Relaxed structures from a DFT study of Cl on C's site at the Si core of the basal 30° Shockley partial in SiC (P63mc)

They can include metastable forms and reference structures, such as a clean host or a free molecule. Learned potentials proposed many of the starting structures, and made any amorphous part.

The defect in the perfect supercell (C447ClSi448, charge +1), relaxed in r2SCAN:
896
Lattice="18.6574 -20.1532 -1.5388 18.6574 20.1532 1.5388 0 0 12.3107" pbc="T T T"
Si 17.759 -17.617 -0.004
C 17.764 -15.732 0.003
Si 15.985 -15.106 -0.001
Si 21.324 -15.106 -0.002
C 15.991 -13.221 0
C 21.324 -13.224 0.001
Si 14.213 -12.592 -0.001
Si 19.544 -12.593 -0.003
Si 24.88 -12.592 0
C 14.215 -10.699 0
C 19.546 -10.7 -0.001
C 24.877 -10.7 0
Si 10.662 -10.078 0
Si 15.992 -10.075 -0.001
Si 21.323 -10.075 0
Si 26.654 -10.076 0
C 10.662 -8.189 0
C 15.992 -8.188 0
C 21.323 -8.188 0
C 26.653 -8.189 0
Si 7.112 -7.564 0
Si 12.44 -7.558 0
Si 17.77 -7.556 0
Si 23.1 -7.557 0
Si 28.429 -7.558 0
C 7.113 -5.666 0.001
C 12.44 -5.663 0.001
C 17.77 -5.662 0
C 23.1 -5.663 0
C 28.429 -5.664 0
Si 5.341 -5.05 -0.002
Si 10.666 -5.041 0.001
Si 15.994 -5.039 0
Si 21.323 -5.039 0
Si 26.652 -5.039 0
Si 31.979 -5.039 -0.001
C 5.337 -3.155 0.004
C 10.665 -3.152 0.001
C 15.994 -3.151 0
C 21.323 -3.151 0
C 26.652 -3.151 -0.001
C 31.983 -3.15 -0.002
Si 3.569 -2.537 -0.011
Si 8.893 -2.521 0.001
Si 14.219 -2.52 0.001
Si 19.547 -2.52 0
Si 24.875 -2.52 0
Si 30.203 -2.518 -0.001
C 35.481 -0.655 0.016
C 3.586 -0.63 -0.009
C 8.893 -0.626 0.001
C 14.218 -0.625 0.001
C 19.546 -0.626 0
C 24.874 -0.625 0
C 30.204 -0.624 -0.001
Si 10.672 -0.001 0.001
Si 15.995 -0.002 0.001
Si 21.322 -0.002 0
Si 26.649 -0.001 -0.001
C 15.1 -15.735 1.538
C 20.434 -15.74 1.538
Si 18.653 -15.106 1.536
C 13.325 -13.225 1.538
C 18.658 -13.223 1.539
C 23.991 -13.223 1.54
Si 16.878 -12.59 1.538
Si 22.213 -12.591 1.539
C 11.549 -10.7 1.539
C 16.881 -10.698 1.539
C 22.212 -10.699 1.539
Si 13.327 -10.076 1.538
Si 18.658 -10.074 1.538
Si 23.989 -10.075 1.539
C 7.998 -8.19 1.54
C 13.327 -8.188 1.539
C 18.658 -8.187 1.539
C 23.988 -8.188 1.539
C 29.318 -8.19 1.539
Si 9.776 -7.56 1.539
Si 15.105 -7.557 1.539
Si 20.435 -7.556 1.539
Si 25.764 -7.557 1.539
C 9.776 -5.664 1.54
C 15.105 -5.663 1.539
C 20.435 -5.662 1.539
C 25.764 -5.663 1.538
C 31.094 -5.664 1.538
Si 8.003 -5.044 1.54
Si 13.33 -5.04 1.539
Si 18.658 -5.039 1.539
Si 23.987 -5.039 1.538
Si 29.315 -5.039 1.538
C 8.002 -3.153 1.541
C 13.329 -3.151 1.54
C 18.658 -3.151 1.539
C 23.987 -3.151 1.538
C 29.317 -3.151 1.538
Si 6.233 -2.524 1.541
Si 11.556 -2.52 1.54
Si 16.883 -2.52 1.539
Si 22.21 -2.52 1.539
Si 27.538 -2.519 1.538
Si 32.862 -2.519 1.538
Cl 0.884 -0.618 1.526
C 6.236 -0.626 1.543
C 11.555 -0.625 1.54
C 16.882 -0.625 1.539
C 22.21 -0.626 1.539
C 27.538 -0.625 1.538
C 32.866 -0.624 1.541
Si 8.019 0.002 1.542
Si 13.333 -0.002 1.54
Si 18.659 -0.002 1.539
Si 23.986 -0.002 1.538
Si 29.313 0 1.536
Si 34.631 0.01 1.529
Si 3.019 0.122 1.545
C 2.69 1.91 1.545
C 8.005 1.889 1.541
C 13.33 1.887 1.54
C 18.658 1.886 1.539
C 23.986 1.887 1.538
C 29.312 1.888 1.539
C 34.646 1.892 1.535
Si 9.784 2.521 1.54
Si 15.108 2.517 1.54
Si 20.435 2.517 1.539
Si 25.762 2.518 1.538
Si 31.087 2.52 1.537
Si 4.488 2.551 1.542
C 4.451 4.427 1.541
C 9.777 4.414 1.54
C 15.105 4.412 1.539
C 20.434 4.412 1.539
C 25.763 4.413 1.538
C 31.092 4.415 1.538
Si 8.003 5.042 1.54
Si 13.33 5.036 1.54
Si 18.658 5.033 1.539
Si 23.987 5.035 1.538
Si 29.315 5.038 1.538
C 7.998 6.928 1.54
C 13.327 6.924 1.54
C 18.657 6.923 1.539
C 23.988 6.924 1.539
C 29.317 6.927 1.538
Si 11.551 7.557 1.54
Si 16.88 7.551 1.539
Si 22.212 7.551 1.539
Si 27.541 7.556 1.539
C 16.88 9.447 1.539
C 22.212 9.448 1.539
C 11.55 9.451 1.539
C 27.542 9.451 1.539
Si 13.325 10.072 1.539
Si 18.657 10.064 1.539
Si 23.99 10.068 1.539
C 13.325 11.962 1.539
C 18.657 11.956 1.538
C 23.991 11.959 1.539
Si 15.1 12.588 1.539
Si 20.436 12.574 1.537
C 15.102 14.485 1.539
C 20.436 14.475 1.538
Si 18.646 15.061 1.523
C 18.649 16.973 1.528
Si 16.858 17.627 1.541
C 18.65 -18.241 1.555
Si 20.442 -17.621 1.554
Si 17.745 -17.601 3.108
C 17.764 -15.724 3.08
Si 15.981 -15.105 3.077
Si 21.324 -15.109 3.081
C 15.99 -13.221 3.077
C 21.323 -13.225 3.077
Si 14.212 -12.592 3.077
Si 19.546 -12.589 3.077
Si 24.88 -12.592 3.08
C 14.215 -10.698 3.077
C 19.547 -10.698 3.077
C 24.877 -10.7 3.078
Si 10.662 -10.078 3.078
Si 15.992 -10.074 3.077
Si 21.323 -10.074 3.078
Si 26.654 -10.076 3.078
C 10.662 -8.189 3.078
C 15.992 -8.187 3.077
C 21.323 -8.187 3.078
C 26.653 -8.189 3.078
Si 7.112 -7.563 3.079
Si 12.44 -7.558 3.078
Si 17.77 -7.556 3.078
Si 23.1 -7.556 3.078
Si 28.429 -7.558 3.078
C 7.112 -5.666 3.08
C 12.44 -5.663 3.078
C 17.77 -5.662 3.078
C 23.1 -5.663 3.077
C 28.429 -5.664 3.077
Si 5.341 -5.049 3.083
Si 10.666 -5.041 3.079
Si 15.994 -5.039 3.078
Si 21.323 -5.039 3.078
Si 26.651 -5.039 3.077
Si 31.978 -5.043 3.078
C 5.337 -3.155 3.08
C 10.666 -3.152 3.079
C 15.994 -3.151 3.078
C 21.323 -3.151 3.077
C 26.651 -3.151 3.077
C 31.98 -3.153 3.078
Si 3.571 -2.536 3.093
Si 8.893 -2.521 3.081
Si 14.219 -2.52 3.079
Si 19.547 -2.52 3.078
Si 24.874 -2.52 3.077
Si 30.2 -2.52 3.077
C 3.588 -0.63 3.103
C 8.894 -0.625 3.082
C 14.218 -0.625 3.079
C 19.546 -0.626 3.078
C 24.873 -0.625 3.077
C 30.2 -0.625 3.077
C 35.511 -0.63 3.091
Si 5.389 0.007 3.1
Si 10.673 -0.001 3.08
Si 15.995 -0.002 3.078
Si 21.322 -0.002 3.078
Si 26.649 -0.001 3.076
Si 31.97 0.003 3.074
C 5.348 1.893 3.085
C 10.668 1.888 3.08
C 15.994 1.887 3.078
C 21.322 1.886 3.078
C 26.649 1.887 3.077
C 31.978 1.889 3.076
Si 7.128 2.527 3.084
Si 12.445 2.519 3.079
Si 17.771 2.517 3.078
Si 23.098 2.517 3.077
Si 28.424 2.519 3.076
Si 33.749 2.527 3.075
C 7.114 4.417 3.08
C 12.441 4.413 3.079
C 17.77 4.412 3.078
C 23.099 4.412 3.077
C 28.427 4.414 3.077
Si 5.339 5.048 3.083
Si 10.666 5.038 3.079
Si 15.994 5.034 3.078
Si 21.323 5.033 3.078
Si 26.651 5.036 3.077
Si 31.978 5.041 3.076
C 10.663 6.926 3.079
C 15.992 6.923 3.078
C 21.323 6.923 3.078
C 26.652 6.925 3.078
Si 8.887 7.559 3.079
Si 14.215 7.553 3.078
Si 19.546 7.55 3.078
Si 24.876 7.553 3.078
Si 30.205 7.558 3.077
C 14.214 9.449 3.078
C 19.546 9.447 3.078
C 24.877 9.449 3.078
C 8.885 9.452 3.078
Si 10.661 10.075 3.078
Si 15.99 10.067 3.078
Si 21.324 10.064 3.079
Si 26.655 10.072 3.078
C 15.989 11.957 3.078
C 21.325 11.957 3.079
Si 12.436 12.593 3.078
Si 17.764 12.575 3.079
Si 23.108 12.578 3.079
C 17.765 14.475 3.079
C 23.114 14.477 3.079
Si 15.981 15.1 3.08
Si 21.343 15.056 3.079
C 15.988 16.992 3.082
C 21.342 16.976 3.081
Si 19.545 17.289 3.079
Si 37.137 0.125 3.389
C 18.652 -18.259 4.616
Si 20.432 -17.625 4.629
C 15.097 -15.733 4.614
C 20.433 -15.735 4.618
Si 18.655 -15.101 4.621
C 13.324 -13.223 4.616
C 18.658 -13.219 4.615
C 23.99 -13.225 4.617
Si 16.878 -12.588 4.616
Si 22.213 -12.592 4.617
C 11.549 -10.7 4.617
C 16.881 -10.696 4.616
C 22.212 -10.699 4.616
Si 13.326 -10.075 4.617
Si 18.658 -10.073 4.616
Si 23.989 -10.075 4.617
C 7.997 -8.19 4.618
C 13.327 -8.187 4.617
C 18.658 -8.187 4.616
C 23.988 -8.188 4.617
C 29.318 -8.19 4.617
Si 9.776 -7.56 4.617
Si 15.105 -7.556 4.617
Si 20.435 -7.556 4.617
Si 25.764 -7.557 4.617
C 9.776 -5.664 4.618
C 15.105 -5.662 4.617
C 20.435 -5.662 4.616
C 25.764 -5.663 4.616
C 31.093 -5.666 4.616
Si 8.003 -5.043 4.619
Si 13.33 -5.04 4.617
Si 18.658 -5.039 4.617
Si 23.987 -5.039 4.616
Si 29.314 -5.04 4.616
C 8.001 -3.153 4.619
C 13.33 -3.151 4.617
C 18.658 -3.151 4.617
C 23.987 -3.151 4.616
C 29.315 -3.152 4.616
Si 6.231 -2.524 4.624
Si 11.556 -2.52 4.618
Si 16.883 -2.52 4.617
Si 22.21 -2.52 4.616
Si 27.537 -2.519 4.616
Si 32.86 -2.523 4.618
C 0.894 -0.63 4.649
C 6.238 -0.628 4.632
C 11.555 -0.625 4.619
C 16.882 -0.625 4.617
C 22.21 -0.626 4.616
C 27.536 -0.625 4.615
C 32.853 -0.627 4.618
Si 2.677 0.016 4.639
Si 8.017 0.001 4.625
Si 13.333 -0.002 4.618
Si 18.659 -0.002 4.617
Si 23.985 -0.002 4.616
Si 29.309 0 4.615
Si 34.607 0.009 4.646
C 2.67 1.891 4.622
C 8.007 1.888 4.621
C 13.331 1.887 4.618
C 18.658 1.886 4.617
C 23.985 1.887 4.616
C 29.313 1.888 4.615
C 34.637 1.895 4.619
Si 4.455 2.527 4.625
Si 9.784 2.521 4.62
Si 15.108 2.517 4.617
Si 20.435 2.516 4.617
Si 25.761 2.518 4.615
Si 31.087 2.522 4.615
C 4.444 4.416 4.617
C 9.777 4.414 4.618
C 15.105 4.412 4.617
C 20.434 4.412 4.617
C 25.763 4.413 4.616
C 31.091 4.416 4.615
Si 8.003 5.041 4.62
Si 13.33 5.036 4.618
Si 18.658 5.033 4.617
Si 23.987 5.035 4.616
Si 29.314 5.038 4.615
C 7.998 6.927 4.618
C 13.327 6.924 4.617
C 18.658 6.923 4.617
C 23.988 6.924 4.617
C 29.317 6.927 4.616
Si 11.551 7.556 4.617
Si 16.881 7.551 4.617
Si 22.212 7.551 4.617
Si 27.541 7.556 4.616
C 16.88 9.447 4.617
C 22.212 9.448 4.618
C 11.549 9.45 4.617
C 27.542 9.452 4.617
Si 13.325 10.072 4.617
Si 18.657 10.064 4.618
Si 23.99 10.068 4.618
C 13.325 11.961 4.617
C 18.657 11.957 4.619
C 23.991 11.96 4.619
Si 15.099 12.586 4.618
Si 20.436 12.575 4.621
C 15.1 14.483 4.619
C 20.436 14.477 4.621
Si 18.645 15.057 4.634
C 18.648 16.975 4.635
Si 16.859 17.617 4.62
C 17.76 -15.723 6.149
Si 17.763 -17.611 6.15
Si 15.984 -15.102 6.153
Si 21.324 -15.108 6.158
C 15.989 -13.217 6.153
C 21.324 -13.223 6.155
Si 14.212 -12.591 6.155
Si 19.546 -12.59 6.156
Si 24.879 -12.593 6.156
C 14.214 -10.697 6.155
C 19.547 -10.697 6.155
C 24.877 -10.7 6.155
Si 10.662 -10.078 6.156
Si 15.992 -10.074 6.155
Si 21.323 -10.074 6.155
Si 26.654 -10.076 6.156
C 10.662 -8.188 6.156
C 15.993 -8.187 6.155
C 21.323 -8.187 6.155
C 26.653 -8.189 6.155
Si 7.11 -7.561 6.157
Si 12.44 -7.558 6.156
Si 17.77 -7.556 6.155
Si 23.1 -7.556 6.155
Si 28.429 -7.558 6.156
C 7.109 -5.664 6.157
C 12.44 -5.663 6.156
C 17.77 -5.662 6.155
C 23.1 -5.663 6.155
C 28.429 -5.664 6.155
Si 5.335 -5.043 6.159
Si 10.666 -5.041 6.157
Si 15.994 -5.039 6.156
Si 21.323 -5.039 6.155
Si 26.651 -5.039 6.155
Si 31.977 -5.043 6.156
C 5.333 -3.151 6.158
C 10.665 -3.152 6.157
C 15.994 -3.151 6.156
C 21.323 -3.151 6.155
C 26.651 -3.151 6.155
C 31.979 -3.154 6.155
Si 3.56 -2.519 6.167
Si 8.893 -2.521 6.159
Si 14.219 -2.52 6.156
Si 19.547 -2.52 6.155
Si 24.874 -2.52 6.155
Si 30.199 -2.52 6.155
C 3.557 -0.624 6.162
C 8.894 -0.626 6.161
C 14.219 -0.625 6.156
C 19.546 -0.626 6.156
C 24.873 -0.626 6.154
C 30.195 -0.626 6.153
C 35.529 -0.625 6.156
Si 5.339 0.003 6.165
Si 10.672 -0.001 6.159
Si 15.996 -0.002 6.156
Si 21.322 -0.002 6.155
Si 26.647 -0.001 6.154
Si 31.963 0.003 6.159
Si 37.301 0.009 6.209
C 5.339 1.888 6.158
C 10.668 1.887 6.158
C 15.994 1.886 6.156
C 21.322 1.886 6.155
C 26.648 1.887 6.154
C 31.973 1.89 6.153
Si 7.117 2.522 6.158
Si 12.445 2.519 6.157
Si 17.771 2.517 6.156
Si 23.098 2.517 6.155
Si 28.423 2.519 6.153
Si 33.745 2.529 6.161
C 7.111 4.414 6.156
C 12.441 4.413 6.157
C 17.77 4.412 6.156
C 23.099 4.412 6.155
C 28.426 4.414 6.154
Si 5.335 5.042 6.159
Si 10.666 5.038 6.157
Si 15.994 5.034 6.156
Si 21.323 5.033 6.156
Si 26.651 5.036 6.155
Si 31.976 5.042 6.154
C 10.663 6.926 6.156
C 15.992 6.923 6.156
C 21.323 6.923 6.156
C 26.652 6.926 6.155
Si 8.887 7.559 6.157
Si 14.216 7.554 6.156
Si 19.546 7.551 6.156
Si 24.876 7.554 6.156
Si 30.205 7.559 6.155
C 14.214 9.448 6.156
C 19.547 9.447 6.157
C 24.877 9.45 6.157
C 8.885 9.452 6.156
Si 10.661 10.075 6.156
Si 15.99 10.067 6.156
Si 21.324 10.066 6.157
Si 26.655 10.073 6.156
C 15.99 11.957 6.157
C 21.324 11.959 6.159
Si 12.435 12.592 6.156
Si 17.764 12.577 6.162
Si 23.102 12.588 6.158
C 17.761 14.476 6.167
C 23.101 14.488 6.157
Si 15.981 15.104 6.16
Si 21.326 15.103 6.162
C 15.989 16.997 6.158
C 21.324 17.004 6.159
Si 19.548 17.619 6.176
C 18.672 -18.227 7.651
Si 20.432 -17.618 7.682
C 15.095 -15.726 7.686
C 20.437 -15.729 7.696
Si 18.65 -15.111 7.697
C 13.323 -13.222 7.693
C 18.657 -13.222 7.692
C 23.99 -13.225 7.694
Si 16.879 -12.591 7.694
Si 22.212 -12.591 7.694
C 11.549 -10.699 7.694
C 16.88 -10.697 7.694
C 22.212 -10.699 7.694
Si 13.326 -10.076 7.694
Si 18.657 -10.075 7.694
Si 23.988 -10.075 7.694
C 7.997 -8.19 7.695
C 13.327 -8.187 7.694
C 18.658 -8.187 7.694
C 23.988 -8.188 7.694
C 29.318 -8.19 7.694
Si 9.776 -7.559 7.695
Si 15.105 -7.557 7.694
Si 20.435 -7.556 7.694
Si 25.764 -7.557 7.694
C 9.775 -5.664 7.695
C 15.105 -5.662 7.695
C 20.435 -5.662 7.694
C 25.764 -5.663 7.694
C 31.093 -5.665 7.694
Si 8.001 -5.042 7.696
Si 13.33 -5.04 7.695
Si 18.658 -5.039 7.694
Si 23.987 -5.039 7.694
Si 29.315 -5.04 7.694
C 8 -3.152 7.696
C 13.33 -3.151 7.695
C 18.658 -3.151 7.694
C 23.987 -3.151 7.694
C 29.316 -3.152 7.694
Si 6.227 -2.521 7.697
Si 11.556 -2.52 7.696
Si 16.883 -2.52 7.695
Si 22.21 -2.52 7.694
Si 27.537 -2.519 7.694
Si 32.864 -2.52 7.693
C 0.882 -0.62 7.709
C 6.226 -0.626 7.697
C 11.556 -0.626 7.696
C 16.882 -0.626 7.695
C 22.21 -0.626 7.694
C 27.534 -0.625 7.693
C 32.856 -0.625 7.688
Si 2.658 0.004 7.705
Si 8.006 0 7.696
Si 13.333 -0.002 7.696
Si 18.659 -0.002 7.695
Si 23.986 -0.002 7.694
Si 29.308 0 7.693
Si 34.627 0.001 7.691
C 2.674 1.889 7.695
C 8.002 1.888 7.696
C 13.331 1.887 7.695
C 18.658 1.886 7.695
C 23.986 1.887 7.694
C 29.308 1.888 7.691
C 34.642 1.894 7.692
Si 4.448 2.522 7.696
Si 9.78 2.52 7.696
Si 15.108 2.517 7.695
Si 20.435 2.516 7.694
Si 25.762 2.518 7.693
Si 31.081 2.521 7.691
C 4.444 4.415 7.695
C 9.776 4.413 7.695
C 15.105 4.412 7.695
C 20.434 4.412 7.694
C 25.763 4.413 7.694
C 31.089 4.416 7.692
Si 8.001 5.04 7.695
Si 13.33 5.036 7.695
Si 18.658 5.033 7.695
Si 23.987 5.035 7.694
Si 29.314 5.039 7.693
C 7.998 6.927 7.695
C 13.328 6.924 7.695
C 18.658 6.923 7.695
C 23.988 6.924 7.694
C 29.316 6.928 7.694
Si 11.551 7.556 7.695
Si 16.881 7.552 7.695
Si 22.212 7.552 7.695
Si 27.54 7.556 7.694
C 16.881 9.448 7.695
C 22.212 9.448 7.695
C 11.549 9.45 7.695
C 27.542 9.452 7.694
Si 13.325 10.072 7.695
Si 18.658 10.067 7.696
Si 23.989 10.071 7.695
C 13.324 11.961 7.695
C 18.658 11.958 7.697
C 23.989 11.963 7.696
Si 15.099 12.587 7.695
Si 20.434 12.587 7.697
C 15.098 14.482 7.694
C 20.433 14.488 7.697
Si 18.655 15.105 7.703
C 18.653 16.998 7.699
Si 16.871 17.63 7.701
Si 17.747 -17.672 9.203
C 17.76 -15.741 9.222
Si 15.991 -15.113 9.228
Si 21.326 -15.105 9.232
C 15.989 -13.222 9.232
C 21.325 -13.221 9.233
Si 14.213 -12.593 9.232
Si 19.544 -12.593 9.232
Si 24.879 -12.592 9.232
C 14.214 -10.698 9.233
C 19.546 -10.699 9.233
C 24.877 -10.7 9.233
Si 10.662 -10.078 9.233
Si 15.992 -10.075 9.233
Si 21.323 -10.075 9.233
Si 26.654 -10.076 9.233
C 10.662 -8.189 9.233
C 15.992 -8.187 9.233
C 21.323 -8.188 9.233
C 26.653 -8.189 9.233
Si 7.111 -7.562 9.233
Si 12.44 -7.558 9.233
Si 17.77 -7.557 9.233
Si 23.1 -7.557 9.233
Si 28.429 -7.558 9.233
C 7.11 -5.665 9.234
C 12.44 -5.663 9.234
C 17.77 -5.662 9.233
C 23.1 -5.663 9.233
C 28.429 -5.664 9.233
Si 5.336 -5.044 9.233
Si 10.666 -5.041 9.234
Si 15.994 -5.039 9.233
Si 21.323 -5.039 9.233
Si 26.652 -5.039 9.233
Si 31.979 -5.04 9.233
C 5.334 -3.153 9.235
C 10.665 -3.152 9.234
C 15.994 -3.151 9.234
C 21.323 -3.151 9.233
C 26.652 -3.151 9.233
C 31.981 -3.152 9.232
Si 3.561 -2.52 9.233
Si 8.892 -2.521 9.234
Si 14.219 -2.52 9.234
Si 19.547 -2.52 9.233
Si 24.875 -2.52 9.233
Si 30.202 -2.518 9.232
C 3.563 -0.625 9.238
C 8.893 -0.626 9.233
C 14.219 -0.626 9.234
C 19.546 -0.626 9.233
C 24.873 -0.625 9.233
C 30.196 -0.625 9.229
C 35.509 -0.647 9.196
Si 5.338 0.003 9.23
Si 10.671 -0.001 9.233
Si 15.996 -0.002 9.234
Si 21.323 -0.002 9.233
Si 26.649 -0.001 9.233
Si 31.97 0.002 9.23
C 5.337 1.889 9.235
C 10.667 1.887 9.234
C 15.994 1.886 9.234
C 21.322 1.886 9.233
C 26.649 1.887 9.232
C 31.968 1.89 9.224
Si 7.115 2.522 9.234
Si 12.445 2.518 9.234
Si 17.771 2.517 9.233
Si 23.099 2.517 9.233
Si 28.425 2.519 9.232
Si 33.736 2.536 9.228
C 7.111 4.414 9.234
C 12.441 4.413 9.234
C 17.77 4.412 9.233
C 23.099 4.412 9.233
C 28.427 4.414 9.232
Si 5.335 5.041 9.233
Si 10.666 5.038 9.234
Si 15.994 5.034 9.234
Si 21.323 5.033 9.233
Si 26.651 5.036 9.233
Si 31.978 5.043 9.23
C 10.663 6.926 9.234
C 15.992 6.923 9.234
C 21.323 6.923 9.233
C 26.652 6.926 9.233
Si 8.887 7.559 9.233
Si 14.216 7.554 9.234
Si 19.547 7.551 9.233
Si 24.876 7.554 9.233
Si 30.205 7.559 9.233
C 14.215 9.449 9.234
C 19.547 9.447 9.234
C 8.885 9.452 9.233
C 24.877 9.45 9.233
Si 10.661 10.075 9.233
Si 15.991 10.07 9.234
Si 21.324 10.069 9.234
Si 26.654 10.073 9.233
C 15.991 11.96 9.233
C 21.323 11.961 9.234
Si 12.435 12.593 9.233
Si 17.766 12.586 9.234
Si 23.101 12.59 9.234
C 17.766 14.483 9.235
C 23.1 14.489 9.235
Si 15.984 15.104 9.232
Si 21.324 15.111 9.236
C 15.985 16.988 9.229
C 21.321 17.003 9.237
Si 19.542 17.642 9.243
Si 37.265 0.041 9.261
C 0.935 -0.657 10.745
Si 34.66 0.032 10.741
C 18.674 -18.2 10.8
Si 20.436 -17.617 10.766
C 15.1 -15.73 10.773
C 20.44 -15.733 10.772
Si 18.649 -15.119 10.76
C 13.324 -13.223 10.771
C 18.657 -13.228 10.77
C 23.991 -13.223 10.772
Si 16.879 -12.593 10.769
Si 22.212 -12.591 10.771
C 11.549 -10.7 10.772
C 16.881 -10.699 10.771
C 22.212 -10.699 10.772
Si 13.326 -10.076 10.771
Si 18.657 -10.075 10.771
Si 23.989 -10.075 10.772
C 7.998 -8.19 10.772
C 13.327 -8.188 10.772
C 18.658 -8.188 10.772
C 23.988 -8.188 10.772
C 29.318 -8.19 10.772
Si 9.776 -7.56 10.772
Si 15.105 -7.557 10.772
Si 20.434 -7.556 10.772
Si 25.765 -7.557 10.772
C 9.776 -5.664 10.773
C 15.105 -5.663 10.772
C 20.435 -5.663 10.772
C 25.764 -5.663 10.772
C 31.094 -5.664 10.772
Si 8.003 -5.043 10.772
Si 13.33 -5.04 10.772
Si 18.658 -5.039 10.772
Si 23.987 -5.039 10.772
Si 29.316 -5.039 10.772
C 8.001 -3.153 10.774
C 13.329 -3.151 10.773
C 18.658 -3.151 10.772
C 23.987 -3.151 10.772
C 29.317 -3.151 10.771
Si 6.23 -2.524 10.77
Si 11.556 -2.52 10.773
Si 16.883 -2.52 10.772
Si 22.211 -2.52 10.772
Si 27.539 -2.519 10.771
Si 32.867 -2.508 10.768
C 6.236 -0.628 10.765
C 11.555 -0.625 10.773
C 16.882 -0.626 10.773
C 22.21 -0.626 10.772
C 27.538 -0.625 10.771
C 32.863 -0.618 10.759
Si 2.667 0.009 10.762
Si 8.014 0.001 10.77
Si 13.333 -0.002 10.773
Si 18.659 -0.002 10.772
Si 23.986 -0.002 10.772
Si 29.313 0 10.77
C 2.666 1.891 10.773
C 8.005 1.888 10.772
C 13.33 1.887 10.773
C 18.658 1.886 10.772
C 23.986 1.887 10.772
C 29.313 1.888 10.771
C 34.599 1.921 10.761
Si 4.448 2.526 10.769
Si 9.783 2.52 10.772
Si 15.107 2.517 10.772
Si 20.435 2.516 10.772
Si 25.762 2.518 10.771
Si 31.09 2.521 10.769
C 4.446 4.417 10.773
C 9.777 4.414 10.773
C 15.105 4.412 10.772
C 20.434 4.412 10.772
C 25.763 4.413 10.771
C 31.093 4.416 10.77
Si 8.002 5.041 10.771
Si 13.33 5.036 10.773
Si 18.658 5.033 10.772
Si 23.987 5.035 10.772
Si 29.316 5.038 10.771
C 7.998 6.927 10.772
C 13.327 6.924 10.772
C 18.657 6.923 10.772
C 23.988 6.924 10.772
C 29.317 6.927 10.771
Si 11.551 7.556 10.772
Si 16.881 7.552 10.772
Si 22.212 7.552 10.772
Si 27.541 7.556 10.772
C 16.88 9.448 10.772
C 22.212 9.448 10.772
C 11.55 9.451 10.772
C 27.542 9.451 10.772
Si 13.325 10.072 10.772
Si 18.657 10.067 10.772
Si 23.99 10.07 10.772
C 13.325 11.961 10.772
C 18.658 11.957 10.771
C 23.99 11.961 10.772
Si 15.099 12.589 10.772
Si 20.434 12.587 10.772
C 15.1 14.484 10.771
C 20.434 14.485 10.773
Si 18.655 15.107 10.769
C 18.653 16.995 10.776
Si 16.869 17.629 10.763
Si 36.962 0.261 11.706
Si 5.385 0.007 12.299
Si 31.981 0.002 12.3
C 5.345 1.893 12.31
C 10.667 1.888 12.312
C 15.994 1.886 12.311
C 21.322 1.886 12.311
C 26.65 1.887 12.31
C 31.974 1.889 12.312
Si 7.126 2.526 12.309
Si 12.445 2.519 12.311
Si 17.771 2.517 12.311
Si 23.098 2.517 12.31
Si 28.426 2.519 12.309
Si 33.742 2.533 12.3
C 7.114 4.417 12.312
C 12.441 4.413 12.311
C 17.77 4.412 12.311
C 23.099 4.412 12.31
C 28.428 4.414 12.31
Si 5.339 5.047 12.307
Si 10.666 5.038 12.311
Si 15.994 5.034 12.311
Si 21.323 5.033 12.311
Si 26.652 5.036 12.31
Si 31.98 5.042 12.309
C 10.663 6.926 12.311
C 15.992 6.923 12.311
C 21.323 6.923 12.311
C 26.652 6.925 12.31
Si 8.887 7.559 12.311
Si 14.215 7.554 12.311
Si 19.546 7.551 12.311
Si 24.877 7.553 12.31
Si 30.205 7.558 12.31
C 14.214 9.449 12.311
C 19.546 9.447 12.311
C 24.877 9.449 12.31
C 8.885 9.452 12.311
Si 10.661 10.075 12.311
Si 15.99 10.068 12.311
Si 21.324 10.066 12.31
Si 26.655 10.072 12.311
C 15.989 11.958 12.311
C 21.325 11.958 12.31
Si 12.436 12.594 12.311
Si 17.764 12.578 12.307
Si 23.104 12.586 12.311
C 17.762 14.475 12.302
C 23.104 14.483 12.312
Si 15.982 15.108 12.308
Si 21.33 15.099 12.307
C 15.991 16.995 12.31
C 21.33 16.991 12.313
Si 19.557 17.626 12.3
